Relaxed structures from a DFT study of cleavage through a sheet of Te on Mo sites in the (100) plane of Mo (Im-3m); 2.52 Te per nm² or 1 per 4 primitive cells of the plane, neutral cell, cut between atomic planes 1.58 Å apart

They can include metastable forms, forms that only their symmetry keeps from distorting, and reference structures, such as a clean host or a free molecule. Many lattices were held, and may come from another functional. Learned potentials proposed many of the starting structures, and made any amorphous part.

A slab (39 Mo and 1 Te atoms), relaxed in r2SCAN with the first 8 atoms held:
40
Lattice="6.3028 0 0 0 6.3028 0 0 0 26.7" pbc="T T F"
Mo 1.576 1.575 12.553
Mo 4.727 1.575 12.553
Mo 1.576 4.727 12.553
Mo 4.727 4.727 12.553
Mo 0 0 14.128
Mo 3.152 0 14.128
Mo 0 3.151 14.128
Mo 3.152 3.151 14.128
Mo 1.401 1.401 6.359
Mo 4.905 1.75 6.36
Mo 4.554 4.554 6.364
Mo 1.75 4.904 6.36
Mo 3.16 0.008 7.795
Mo 3.142 3.141 7.795
Mo 0.009 3.16 7.795
Mo 6.295 6.294 7.794
Mo 1.575 1.574 9.408
Mo 4.731 1.579 9.409
Mo 1.579 4.73 9.409
Mo 4.726 4.725 9.41
Mo 3.15 3.149 10.954
Mo 6.302 3.15 10.956
Mo 3.15 6.301 10.956
Mo 6.3 6.3 10.955
Mo 1.58 1.58 15.719
Mo 4.727 1.578 15.719
Mo 1.578 4.727 15.719
Mo 4.728 4.728 15.72
Mo 0.001 0 17.233
Mo 3.154 0.001 17.243
Mo 0.001 3.153 17.243
Mo 3.152 3.152 17.291
Mo 1.562 1.562 18.903
Mo 4.746 1.561 18.904
Mo 1.561 4.745 18.904
Mo 4.745 4.744 18.912
Mo 6.298 6.297 20.25
Mo 3.146 0.006 20.252
Mo 0.006 3.146 20.252
Te 3.152 3.151 20.787

A periodic cell of the crystal with a sheet of the guest (Mo39Te), relaxed in r2SCAN with its height free:
{"group": "P4/mmm", "cell": {"a": 6.303, "c": 15.835}, "sites": [["Mo", "1b", 0, 0, 0.5], ["Mo", "2e", 0, 0.5, 0.5], ["Mo", "2g", 0, 0, 0.1009], ["Mo", "2g", 0, 0, 0.2997], ["Mo", "2h", 0.5, 0.5, 0.1003], ["Mo", "2h", 0.5, 0.5, 0.2985], ["Mo", "4i", 0, 0.5, 0.0995], ["Mo", "4i", 0, 0.5, 0.2984], ["Mo", "4j", 0.25, 0.25, 0], ["Mo", "8r", 0.2457, 0.2457, 0.3975], ["Mo", "8r", 0.2499, 0.2499, 0.1991], ["Te", "1d", 0.5, 0.5, 0.5]]}
